Crystal & Symmetry & Case & Method & Effective volume of one added magnesium atom [Å³] & Difference in total cell magnetic moment (with minus without one interstitial Mg atom) [Bohr magnetons] \\
\hline
SnGe$_7$ & P-43m & Mg interstitial & DFT-r2SCAN & 26.4 & 0.00 \\